Task: estimate the r2SCAN molecular dynamics result for the recoil ejection of AlCl from the surface of Cl-modified α-Al$_{2}$O$_{3}$(0001) (O → 2 Cl, 2.9 nm⁻², from the bare surface) (kick along the outward normal to the group fragment of 1 Al and 1 Cl as a whole, which has 2 Al-O and 2 Al-Cl bonds to the surface and whose Al lies 1.64 Å below the highest atom, 1.37 nm² cell at 0 K, one trajectory after a recoil of 9.496 eV, the departing fragment being the kicked atoms with any ligands that hung on them, less any that have broken away) (remark: may be off, as the trajectory didn't conserve energy well).
Answer: kinetic energy associated with the fragment's normal velocity at 104.2 fs 1.67 eV, kinetic energy associated with the fragment's normal velocity at 127.23 fs 1.89 eV and kinetic energy associated with the fragment's normal velocity at 149.17 fs 0.87 eV

Task: estimate the r2SCAN molecular dynamics result for the recoil ejection of HfCl from the surface of non-crystalline HfO$_{2}$ bearing 6.7 OH nm⁻², then with Cl in place of OH at 0.8 nm⁻² (kick along the outward normal to the group HfCl as a whole, which has 6 Hf-O bonds to the surface and whose Hf lies 2.19 Å below the highest atom, 1.19 nm² cell at 0 K, one trajectory after a recoil of 14.72 eV, the departing fragment being the kicked atoms with any ligands that hung on them, less any that have broken away) (remark: may be off, as the trajectory didn't conserve energy well; a learned potential made the glass).
Answer: kinetic energy associated with the fragment's normal velocity at 14.8 fs 12.71 eV, kinetic energy associated with the fragment's normal velocity at 29.8 fs 9.94 eV, kinetic energy associated with the fragment's normal velocity at 47.8 fs 7.54 eV, kinetic energy associated with the fragment's normal velocity at 68.8 fs 7.20 eV, kinetic energy associated with the fragment's normal velocity at 88.3 fs 5.21 eV and kinetic energy associated with the fragment's normal velocity at 116.8 fs 2.77 eV

Task: estimate the harmonic transition-state theory on RPBE//rev-vdW-DF2 result for the loss of one H atom from adsorbed CH$_{3}$OH to the Ir(111) surface, leaving CH$_{2}$OH* and H*, at a chlorine precoverage of 7.8 atoms per nm² (1.03 nm² cell) (remark: the layer rearranges into a higher form than its reference, and a lower one may exist; the barrier may be too high, as the path starts above the reactants' lowest state; the search may have missed a lower arrangement of the layer).
Answer: base-10 logarithm of the per-site reverse rate constant in s⁻¹ at 300 °C and unit coverages 11.3

Q: What does r2SCAN+rVV10 give for an MFM capacitor at 0 V (ferroelectric: tetragonal P4mm PbZr$_{0.5}$Ti$_{0.5}$O$_{3}$ (001), both electrodes: Ag (001)) (16 cation planes thick, ending in (Zr,Ti)O2 below and PbO above, ordered alloy, fcc Ag strained to fit the film, single domain, polarized away from the top interface, planes counted from the interface that the polarization points away from) (remark: not checked against measurements; an interface reacted)?
A: The g(E$_{F}$) for cation layer 1 is 0.046 per eV per cation, the g(E$_{F}$) for cation layer 2 is 0.014 per eV per cation, the g(E$_{F}$) for cation layer 3 is 0.0013 per eV per cation, the g(E$_{F}$) for cation layer 4 is 0.00054 per eV per cation, the g(E$_{F}$) for cation layer 5 is 4.9e-05 per eV per cation and the g(E$_{F}$) for cation layer 6 is 2.3e-05 per eV per cation.

Task: estimate the harmonic transition-state theory on rev-vdW-DF2 result for the splitting of surface-bound H$_{2}$O into surface-bound OH and H on the molybdenum (110) surface already carrying 2.3 ethylcyclopentadienyl ligands per square nanometer (1.75 nm² cell) (remark: this method missed its lab check on clean surfaces' barriers).
Answer: log10 of the forward rate constant in s⁻¹ at 200 °C 12.2, log10 of the forward rate constant in s⁻¹ at 300 °C 12.3, log10 of the forward rate constant in s⁻¹ at 400 °C 12.4 and base-10 logarithm of the per-site reverse rate constant in s⁻¹ at 300 °C and unit coverages -1.7

Q: What does r2SCAN meta-GGA give for Al diffusing along the (11$\bar{2}$2)[1$\bar{1}$00] STGB of hcp Ru (remark: this method missed its lab check)?
A: The energy difference between substitutional Al and the most stable state of Al there is 0.00 eV and the excess energy of the Al_Ru–V_Ru defect complex over the most favorable Al state there is 2.17 eV.

Task: estimate the LAK on r2SCAN geometries result for anatase TiO$_{2}$ (I41/amd) with F/(F+O) = 0.781% (4.6×10²⁰ cm⁻³) (periodic array of neutral dopants, at the undoped r2SCAN lattice, no spin-orbit coupling) (remark: not checked against measurements).
Answer: root-mean-square matrix element for electron scattering by dopants, multiplied by the cell volume, at wavevector transfer 0.66 Å⁻¹ and 0.12 eV from the band edge 4 eV Å³

Task: estimate the HSE06-D3(BJ)//r2SCAN+rVV10 result for the reaction OH* + HCOOH → O2CH* + H2O (surface group's replacement) on hydroxylated bixbyite In$_{2}$O$_{3}$(111) with 3.4 bridging OH/nm² (1.78 nm² cell) (remark: not checked against measurements).
Answer: reaction energy ΔE, separated reactants → separated products, at the most favorable site found -1.03 eV

Q: What does HSE06 hybrid DFT give for a germanium vacancy close to the Ge(001)/GeO$_{2}$ interface (3.5 Å into the Ge from interface 1, at a site bonded to 4 Ge) (remark: one site in one model; one charge is only metastable; this method missed its lab check)?
A: The -3/-4 trap level above the germanium valence band edge is 1.01 eV, the thermodynamic transition level (-3/-4), energy below the conduction band minimum of Ge is -0.34 eV, the (-3/-4) charge transition level above the VBM of amorphous GeO$_{2}$ is 4.55 eV and the depth of the (-3/-4) defect level below the conduction band edge of amorphous GeO$_{2}$ is 0.64 eV.

Task: estimate the RPBE//r2SCAN+rVV10 result for the reaction Fe* + 3 HCOOH(g) → Fe vacancy holding 3 H + Fe(HCOO)3(g) at a top Fe atom (originally bonded to 5 O) on bare alpha-Fe$_{2}$O$_{3}$(01$\bar{1}$2) (1.35 nm² cell) (remark: r2SCAN+rVV10 missed its lab check on which materials etch; the last uptake includes an O atom's return to its site).
Answer: net reaction energy per atom removed -0.05 eV

Task: estimate the G0W0@ωB97X-D3(BJ)//ωB97X-D3(BJ) result for gaseous Sb(OEt) (name: ethoxoantimony) (remark: not checked against measurements).
Answer: binding energy of the occupied level numbered 1 from the HOMO, degenerate sets counted once 7.9 eV, binding energy of the occupied level numbered 2 from the HOMO, degenerate sets counted once 8.3 eV, binding energy of the occupied level numbered 3 from the HOMO, degenerate sets counted once 10.4 eV, binding energy of the occupied level numbered 4 from the HOMO, degenerate sets counted once 10.6 eV, binding energy of the occupied level numbered 5 from the HOMO, degenerate sets counted once 11.1 eV and binding energy of the occupied level numbered 6 from the HOMO, degenerate sets counted once 13.0 eV

Task: estimate the r2SCAN meta-GGA result for a Ga atom (with a share of the trapped electrons; neighbours O at 1.86, 1.87 and 1.88 Å; nearest metal Zn at 2.58 Å; 1.71 Å from the defect) at an O vacancy with one H 2.9 Å away (charge -1; as H on metal; the missing O was bonded to 1 Ga and 3 Zn; the metals nearest to the vacant site are Zn at 1.7 Å, Ga at 1.7 Å, Zn at 1.7 Å, Zn at 2.6 Å and Zn at 2.9 Å) in amorphous In-Ga-Zn-O (In:Ga:Zn = 1:3:6) (remark: a learned potential made the glass; metals trap two of the electrons, and in HSE06 such forms are almost never as stable as charge +1).
Answer: defect-induced increase in the s-electron population of the atom's sphere 0.08

Q: What does r2SCAN meta-GGA give for Si on Ti's site in a stack of monoclinic HfO2(010) between TiN(001) electrodes with 7.5 more O per nm² (in the electrode's outer plane at interface 1, at a site bonded to 5 N + 1 O, 9.4×10¹³ per cm²) (remark: one site in one model; not checked against measurements)?
A: The formation energy ΔE$_{form}$ at μ$_{e}$ = electrode Fermi energy (reference phases: Si and HCP Ti) is 2.86 eV.

Task: estimate the HISS result for B$_{Si}$–C$_{Si}$ in beta-Si$_{3}$N$_{4}$ (net spin 1 μB at charge -2 and 0 μB at charge -3) (remark: the pair isn't bound at some charges; such values missed their lab check).
Answer: Franck–Condon shift d$_{FC}$ in charge state -2, from the geometry of charge state -3 2.82 eV and Franck–Condon shift d$_{FC}$ in charge state -3, from the geometry of charge state -2 2.12 eV

Q: What does r2SCAN meta-GGA give for an O atom (bonded to 3 In and 1 Ga at 1.86 to 2.27 Å) in amorphous In-Ga mixed oxide with a molar In-to-Ga ratio of 3:1 (defect-free, quenched sample 6) (remark: such values missed their lab check; a learned potential made the glass)?
A: The ¹⁷O quadrupolar coupling constant C_Q is -1.63 MHz and the asymmetry parameter η of the electric field gradient tensor is 0.39.

Task: estimate the HSE06 on r2SCAN geometries result for Sc substituting for Ga at an a-type threading edge dislocation (TED) in GaN [No. 186] (Burgers vector 1/3⟨11-20⟩, line along [0001], glide plane (1-100), core structure: 5/7 ring, one defect per 10.4 Å of line) (remark: the same calculation in r2SCAN missed its lab check in Si).
Answer: defect–dislocation interaction energy, attraction counted as positive, Fermi energy 1.6 eV above the valence band edge 0.99 eV and defect–dislocation interaction energy, attraction counted as positive, Fermi energy 2.8 eV above the valence band edge 1.26 eV